Computed values

According to PBEsol, interstitial oxygen impurity in an asymmetric Σ75 coincidence boundary of fcc iridium, (3 -4 0)/(2 -11 10), 52.2° (site ranked 68 of 132 from the most stable by a learned potential, 0.9 solute atoms per nm²) (remark: not checked against measurements) has a solute segregation energy with respect to the most stable solute site in bulk Ir (negative for attraction) of -0.59 eV.